PdAu (space group Pmma), neutral palladium vacancy defect (VPd), 32-atom cell by hybrid DFT (HSE06) => density of states within about 0.4 eV of the Fermi energy 0.407 states/eV per atom
Y2BiO2 (space group I4/mmm) by HISS => density of states within about 0.4 eV of the Fermi energy 0.102 states/eV per atom
ZrIr (space group P2_1/m), neutral iridium-on-zirconium antisite (IrZr) (14-fold site), 32-atom cell by DFT (r2SCAN) => density of states within about 0.4 eV of the Fermi energy 0.512 states/eV per atom
Cu2SiSe3 (space group Imm2) by hybrid DFT (HSE06) => density of states within about 0.4 eV of the Fermi energy 0.019 states/eV per atom
HfPtGe (space group P31m), palladium substituting for platinum (PdPt), 1 in 9 by r2SCAN+SOC => density of states within about 0.4 eV of the Fermi energy 0.350 states/eV per atom
YCu2Al3 (space group P6/mmm), calcium substituting for yttrium (CaY), 1 in 6 by hybrid DFT (HSE06) => density of states within about 0.4 eV of the Fermi energy 0.215 states/eV per atom
Y2Rh3Si (space group P6_3/mmc) by DFT (r2SCAN) => density of states within about 0.4 eV of the Fermi energy 0.494 states/eV per atom
ZrTaSe2Te2 (space group P-3m1) by rVV10 => density of states within about 0.4 eV of the Fermi energy 0.421 states/eV per atom
Ta6NbN7 (space group Pm), tungsten substituting for tantalum (WTa) (site 2 of 3), 1 in 12 by DFT (r2SCAN) => density of states within about 0.4 eV of the Fermi energy 0.095 states/eV per atom
Sn2AsTe (space group P-3m1) by r2SCAN+SOC => density of states within about 0.4 eV of the Fermi energy 0.440 states/eV per atom
BaPd6Ge4 (space group P-6m2), gallium substituting for germanium (GaGe) (9-fold site), 1 in 12 by r2SCAN+SOC => density of states within about 0.4 eV of the Fermi energy 0.396 states/eV per atom
V2NbTa2C5 (space group R-3m) by OFR2 => density of states within about 0.4 eV of the Fermi energy 0.430 states/eV per atom
Au5Ag2In6Sb2 (space group P1), germanium substituting for indium (GeIn) (site 4 of 6), 1 in 12 by DFT (PBEsol) => density of states within about 0.4 eV of the Fermi energy 0.323 states/eV per atom
NbW6CN6 (space group P3m1), arsenic substituting for nitrogen (AsN) (site 4 of 6), 4.17% As by r2SCAN+rVV10 (remark: doubtful: the cells may differ in a second way, such as a distortion that only some of them made, so their differences needn't come from the stated change) => density of states within about 0.4 eV of the Fermi energy 0.369 states/eV per atom
Sr3Zn11 (space group C2/m), neutral zinc vacancy defect (VZn) (site 3 of 4), 28-atom cell by hybrid DFT (HSE06) => density of states within about 0.4 eV of the Fermi energy 0.375 states/eV per atom
MgSc5Cu6 (space group Immm) by optPBE-vdW => density of states within about 0.4 eV of the Fermi energy 0.736 states/eV per atom
Mg9AlPd4Cu2 (space group P1), far pair by DFT (r2SCAN) => density of states within about 0.4 eV of the Fermi energy 0.326 states/eV per atom
HfRh4Zn2Ga (space group P4/mmm), neutral hafnium-on-rhodium antisite (HfRh), 32-atom cell by DFT (PBEsol) => density of states within about 0.4 eV of the Fermi energy 0.304 states/eV per atom
PtTa2Te6 (space group C2/m) by rVV10 => density of states within about 0.4 eV of the Fermi energy 0.301 states/eV per atom
Pt7Cu (space group Fm-3m), antimony substituting for copper (SbCu), 1 in 4 by DFT (r2SCAN) (remark: doubtful) => density of states within about 0.4 eV of the Fermi energy 1.058 states/eV per atom
Fe3Co5 (space group P3m1) by TASK => density of states within about 0.4 eV of the Fermi energy 0.882 states/eV per atom, spin polarisation in the vicinity of the Fermi level -74.02 %, largest local spin magnetic moment μ_spin 2.886 μB
CaLaZn (space group I4mm), neutral calcium-on-zinc antisite (CaZn), 27-atom cell by DFT (PBEsol) => density of states within about 0.4 eV of the Fermi energy 1.056 states/eV per atom
Hf2TiSe3Te3 (space group P3m1) by r2SCAN-L (remark: doubtful) => density of states within about 0.4 eV of the Fermi energy 0.261 states/eV per atom
HfMoPt4Si6 (space group Pm), neutral oxygen in an interstitial position (O_i), 24-atom cell by DFT (r2SCAN) => density of states within about 0.4 eV of the Fermi energy 0.217 states/eV per atom